Computed values

With DFT-r2SCAN, we obtain for hexagonal Os$_{3}$Si$_{2}$TaZr$_{3}$ [P-62m] a bulk elastic modulus of 211 GPa.